Simulation summary

Calculations on ZnIn₆Al₂SnN₁₀ (space group No. 1) with r²SCAN yield a bulk modulus B_0 of 154 GPa.